Q: What does r2SCAN meta-GGA give for the titanium germanide Ti3Ge2 (space group P4/mbm)?
A: The spin polarization of the current (negative for minority spin) is 0.00 %, the smallest principal value of the plasma frequency tensor is 2.09 eV, the free-carrier plasma frequency along the direction where it is highest is 2.28 eV, the resistivity × mean free path (ρλ) is 23.3 10⁻¹⁶ Ω m², the ρλ along the best axis is 22.5 10⁻¹⁶ Ω m² and the ρλ along the worst axis is 25.4 10⁻¹⁶ Ω m².

Task: estimate the r2SCAN+rVV10 result for the cesium bismuth antimonide Cs5Bi2Sb2 (space group C2/m).
Answer: spin polarization of the current (negative for minority spin) 0.00 %, square root of the Fermi-surface average of v_F² 1.99 10⁵ m/s, smallest principal value of the plasma frequency tensor 1.01 eV, resistivity × mean free path (ρλ) 82.7 10⁻¹⁶ Ω m², ρλ along the best axis 70.8 10⁻¹⁶ Ω m² and ρλ along the worst axis 94.8 10⁻¹⁶ Ω m²

Q: What does r2SCAN meta-GGA give for the La-Ru-Al compound LaRu2Al10 (space group Cmcm)?
A: The spin polarization of the current (negative for minority spin) is 0.00 %, the smallest principal value of the plasma frequency tensor is 2.05 eV, the free-carrier plasma frequency along the direction where it is highest is 2.32 eV, the resistivity × mean free path (ρλ) is 40.9 10⁻¹⁶ Ω m², the ρλ along the best axis is 38.2 10⁻¹⁶ Ω m² and the ρλ along the worst axis is 45.7 10⁻¹⁶ Ω m².

Q: What does r2SCAN meta-GGA give for the platinum silicide Pt3Si2 (space group I4/mmm)?
A: The spin polarization of the current (negative for minority spin) is 0.00 %, the smallest principal value of the plasma frequency tensor is 4.00 eV, the free-carrier plasma frequency along the direction where it is highest is 7.30 eV, the resistivity × mean free path (ρλ) is 11.0 10⁻¹⁶ Ω m², the ρλ along the best axis is 8.5 10⁻¹⁶ Ω m² and the ρλ along the worst axis is 26.2 10⁻¹⁶ Ω m².